Q: What does r²SCAN give for Pd6GaSn (P4/mmm)?
A: The number of electrons in occupied 5s states per Sn atom is 1.4, the normalized first moment of the occupied Sn 5s projected density of states about E_F is -7.55 eV, the number of electrons in occupied 5p states per Sn atom is 2.4 and the normalized first moment of the occupied Sn 5p projected density of states about E_F is -4.19 eV.

Task: estimate the r²SCAN result for NiRhPt (#107).
Answer: average Bader charge of Ni 0.33 e, average Bader charge of Rh 0.00 e and average Bader charge of Pt -0.33 e

Q: What does HSE give for indium fluoride (InF3) (#63)?
A: The calculated smallest direct band-gap energy E_g,dir is 6.47 eV and the calculated E_g (with SOC) is 6.46 eV.
Measurements on InF3 (R-3c) find a band gap of 8.2 eV.

Q: What does r2SCAN+rVV10 give for C12H11Cl3N3Ru (#2)?
A: The μ_Ru is 0.60 Bohr magnetons.

Task: estimate the r²SCAN result for YSc2Ni (Cmcm).
Answer: D_calc 4.35 g/cm^3

Task: estimate the r²SCAN result for Pd5Cd (Cmmm).
Answer: average interband dielectric loss factor ε″ over the 800–2500 nm band 48

Q: What does r²SCAN give for YPtAu (#107)?
A: The shortest Y–Au distance is 2.93 Å and the shortest Pt–Au distance is 2.94 Å.

Q: What does r2SCAN+rVV10 give for Cu6NbWTe8 (#115)?
A: The number of electrons in occupied 3d states per Cu atom is 9.7, the normalized first moment of the occupied Cu 3d projected density of states about E_F is -3.71 eV, the number of electrons in occupied 4d states per Nb atom is 4.4, the normalized first moment of the occupied Nb 4d projected density of states about E_F is -3.62 eV, the number of electrons in occupied 5d states per W atom is 5.2 and the normalized first moment of the occupied W 5d projected density of states about E_F is -3.66 eV.

Q: What does r²SCAN give for CoNi7 (P-6m2)?
A: The plasma energy ħω_p is 6.10 eV, the root-mean-square Fermi velocity is 3.06 ×10⁵ m/s, the ρ_0λ product is 6.41 ×10⁻¹⁶ Ω m², the lowest Drude plasma frequency is 5.95 eV, the maximum Drude plasma frequency is 6.18 eV and the ρ × λ (best axis) is 6.21 ×10⁻¹⁶ Ω m².

Task: estimate the r²SCAN result for MoSBr (#216).
Answer: energy spacing of the two uppermost valence bands 0.00 eV

Task: estimate the r²SCAN result for Y4AgSeS2 (#10).
Answer: elastic constant C46 22.9 GPa

Q: What does r2SCAN+rVV10 give for C16H18NPS2 (#2)?
A: The hull distance is 148 meV per atom, the energy of cohesion is 4.79 eV/atom and the D_calc is 1.36 g/cm^3.